Q: What does r²SCAN give for Rh4Ru11La4GeAs48 [R-3, #148]?
A: The compression modulus is 128 GPa.